DFT results

amorphous In-Ga-O with In:Ga = 2:1, O atom (bonded to 3 In; 2.77 Å from the defect) at an O vacancy with one H 4.3 Å away (charge -1; as H on metal; the missing O was bonded to 2 In and 1 Ga; the metals nearest to the vacant site are In at 1.8 Å, In at 2.0 Å, In at 2.2 Å, In at 2.3 Å and In at 3.8 Å) by HSE06 on r²SCAN geometries (remark: such values missed their lab check; a learned potential made the glass; it may ionize in a larger cell; metals trap two of the electrons, and in HSE06 such forms are almost never as stable as charge +1) -> ¹⁷O quadrupolar coupling constant C_Q 5.37 MHz
amorphous In-Ga-Zn oxide (In:Ga:Zn = 1:4:1), O atom (bonded to 1 In, 1 Ga and 1 Zn; 2.84 Å from the defect) at an O vacancy holding one H (charge +1; as H on metal; the missing O was bonded to 3 Ga and 1 Zn; nearest metals Ga at 1.8 Å, Ga at 2.0 Å, Ga at 2.4 Å, Zn at 2.6 Å and Ga at 3.6 Å) by HSE06 on r²SCAN geometries (remark: such values missed their lab check; a learned potential made the glass) -> ¹⁷O quadrupolar coupling constant C_Q 5.41 MHz
amorphous In-Ga-O with In:Ga = 1:5, O atom (bonded to 3 Ga; 3.36 Å from the defect) at interstitial H (charge -1; as a hydroxyl; nearest metals Ga at 2.4 Å, Ga at 2.5 Å, In at 2.6 Å, Ga at 3.0 Å and Ga at 3.1 Å) by r²SCAN (remark: such values missed their lab check; a learned potential made the glass; metals trap two of the electrons, and in HSE06 such forms are almost never as stable as charge +1) -> ¹⁷O quadrupolar coupling constant C_Q 4.77 MHz, asymmetry parameter of the nuclear quadrupole interaction 0.70
amorphous InGaZnO_x (In/Ga/Zn molar ratio 3/2/1), O atom (bonded to 1 In and 2 Ga; 2.87 Å from the defect) at an O vacancy holding one H (charge -1; as H on metal; the missing O was bonded to 2 In and 2 Ga; nearest metals Ga at 1.6 Å, Ga at 1.7 Å, In at 2.5 Å, In at 2.9 Å and In at 3.5 Å) by LAK on r²SCAN geometries (remark: such values missed their lab check; a learned potential made the glass; metals trap two of the electrons, and in HSE06 such forms are almost never as stable as charge +1; includes a lasting rearrangement of the glass) -> ¹⁷O quadrupolar coupling constant C_Q 4.12 MHz
amorphous Ga-Zn-O with Ga:Zn = 1:2, O atom (bonded to 4 Zn; 3.38 Å from the defect) at interstitial H (charge -1; as a hydroxyl; nearest metals Zn at 2.4 Å, Zn at 2.6 Å, Zn at 2.6 Å, Zn at 2.6 Å and Zn at 2.7 Å) by HSE06 on r²SCAN geometries (remark: such values missed their lab check; a learned potential made the glass; metals trap two of the electrons, and in HSE06 such forms are almost never as stable as charge +1; includes a lasting rearrangement of the glass) -> ¹⁷O quadrupolar coupling constant C_Q 1.12 MHz
amorphous InGaZnO_x (In/Ga/Zn molar ratio 4/1/1), O atom (bonded to 3 In at 2.05 to 2.22 Å), pristine structure from quench run 7 by HSE06 on r²SCAN geometries (remark: such values missed their lab check; a learned potential made the glass) -> ¹⁷O quadrupolar coupling constant C_Q 6.01 MHz
amorphous Ga-Zn oxide (Ga:Zn = 5:1), O atom (bonded to 2 Ga and 1 Zn; 3.71 Å from the defect) at interstitial H (charge +1; as a hydroxyl; nearest metals Ga at 2.3 Å, Zn at 2.3 Å, Ga at 2.7 Å, Ga at 3.0 Å and Ga at 3.6 Å) by LAK on r²SCAN geometries (remark: such values missed their lab check; a learned potential made the glass) -> ¹⁷O quadrupolar coupling constant C_Q 4.18 MHz
amorphous In-Ga oxide (In:Ga = 1:1), O atom (bonded to 1 In and 2 Ga; 2.08 Å from the defect) at an O vacancy holding two H (charge +2; as one H on metal and a hydroxyl; the missing O was bonded to 2 In and 1 Ga; nearest metals Ga at 1.8 Å, In at 2.3 Å, In at 2.9 Å, In at 3.7 Å and Ga at 3.7 Å) by r²SCAN (remark: such values missed their lab check; a learned potential made the glass; the sign means little, as η is near 1) -> ¹⁷O quadrupolar coupling constant C_Q 3.41 MHz, asymmetry parameter of the nuclear quadrupole interaction 0.98
amorphous In-Ga oxide (In:Ga = 1:2), O atom (bonded to 1 In and 3 Ga at 1.91 to 2.16 Å), defect-free, quenched sample 5 by HSE06 on r²SCAN geometries (remark: such values missed their lab check; a learned potential made the glass) -> ¹⁷O quadrupolar coupling constant C_Q -1.90 MHz
amorphous In-Zn-O with In:Zn = 2:1, O atom (bonded to 2 In and 2 Zn; 2.50 Å from the defect) at an O vacancy with one H 4.4 Å away (charge -1; as H on metal; the missing O was bonded to 2 In and 2 Zn; the metals nearest to the vacant site are In at 1.8 Å, In at 2.0 Å, Zn at 2.2 Å, Zn at 3.2 Å and In at 3.5 Å) by LAK on r²SCAN geometries (remark: such values missed their lab check; a learned potential made the glass; the structure isn't a minimum in HSE06; it may ionize in a larger cell; metals trap two of the electrons, and in HSE06 such forms are almost never as stable as charge +1) -> ¹⁷O quadrupolar coupling constant C_Q 1.87 MHz
amorphous Ga-Zn-O with Ga:Zn = 2:1, O atom (bonded to 3 Ga; 3.56 Å from the defect) at an O vacancy (charge 0; the missing O was bonded to 3 Ga; nearest metals Ga at 1.4 Å, Ga at 1.6 Å, Ga at 2.0 Å, Zn at 3.4 Å and Ga at 3.5 Å) by r²SCAN (remark: such values missed their lab check; a learned potential made the glass) -> ¹⁷O quadrupolar coupling constant C_Q 3.73 MHz, asymmetry parameter of the nuclear quadrupole interaction 0.14
amorphous InGaZnO_x (In/Ga/Zn molar ratio 5/1/6), O atom (bonded to 2 Ga and 1 Zn; 2.02 Å from the defect) at interstitial H (charge +1; as a hydroxyl; nearest metals In at 2.6 Å, Zn at 2.7 Å, In at 2.8 Å, In at 2.8 Å and Ga at 2.9 Å) by HSE06 on r²SCAN geometries (remark: such values missed their lab check; a learned potential made the glass) -> ¹⁷O quadrupolar coupling constant C_Q 4.70 MHz
amorphous In-Ga-Zn oxide (In:Ga:Zn = 2:3:1), O atom (bonded to 2 In and 1 Ga; 2.51 Å from the defect) at interstitial H (charge -1; as H on metal; nearest metals In at 1.9 Å, In at 1.9 Å, In at 2.8 Å, Ga at 3.0 Å and Ga at 3.1 Å) by HSE06 on r²SCAN geometries (remark: such values missed their lab check; a learned potential made the glass; usually not the lowest form at this charge; includes a lasting rearrangement of the glass) -> ¹⁷O quadrupolar coupling constant C_Q 6.66 MHz
amorphous Ga-Zn-O with Ga:Zn = 1:1, O atom (bonded to 1 Ga and 2 Zn; 3.90 Å from the defect) at interstitial H (charge +1; as a hydroxyl; nearest metals Zn at 2.3 Å, Zn at 2.4 Å, Zn at 2.4 Å, Zn at 2.6 Å and Ga at 3.6 Å) by LAK on r²SCAN geometries (remark: such values missed their lab check; a learned potential made the glass) -> ¹⁷O quadrupolar coupling constant C_Q 4.40 MHz
amorphous In-Zn-O with In:Zn = 1:1, O atom (bonded to 3 In and 1 Zn; 3.13 Å from the defect) at an O vacancy (charge 0; the missing O was bonded to 3 In and 1 Zn; nearest metals Zn at 1.6 Å, In at 2.0 Å, In at 2.0 Å, In at 2.9 Å and In at 3.1 Å) by r²SCAN (remark: such values missed their lab check; a learned potential made the glass) -> ¹⁷O quadrupolar coupling constant C_Q -0.78 MHz, asymmetry parameter of the nuclear quadrupole interaction 0.63
amorphous In-Ga-O with In:Ga = 3:1, O atom (bonded to 3 In and 1 Ga; 3.12 Å from the defect) at an O vacancy with one H 2.6 Å away (charge -1; as H on metal; the missing O was bonded to 3 In; the metals nearest to the vacant site are In at 1.6 Å, In at 2.2 Å, In at 2.5 Å, In at 2.8 Å and Ga at 3.0 Å) by LAK on r²SCAN geometries (remark: such values missed their lab check; a learned potential made the glass; it may ionize in a larger cell; metals trap two of the electrons, and in HSE06 such forms are almost never as stable as charge +1) -> ¹⁷O quadrupolar coupling constant C_Q 2.71 MHz
amorphous In2O3, O atom (bonded to 4 In; 3.35 Å from the defect) at an O vacancy (charge 0; the missing O was bonded to 4 In; nearest metals In at 1.7 Å, In at 2.0 Å, In at 2.3 Å, In at 2.7 Å and In at 3.4 Å) by HSE06 on r²SCAN geometries (remark: such values missed their lab check; a learned potential made the glass) -> ¹⁷O quadrupolar coupling constant C_Q -0.83 MHz
amorphous InGaZnO_x (In/Ga/Zn molar ratio 1/3/6), O atom (bonded to 1 Ga and 3 Zn; to 1 Ga and 2 Zn without the defect; 3.35 Å from the defect) at interstitial H (charge +1; as a hydroxyl; nearest metals Zn at 2.3 Å, Zn at 2.4 Å, Zn at 2.5 Å, Zn at 2.6 Å and In at 2.8 Å) by LAK on r²SCAN geometries (remark: such values missed their lab check; a learned potential made the glass; includes a lasting rearrangement of the glass) -> ¹⁷O quadrupolar coupling constant C_Q 2.26 MHz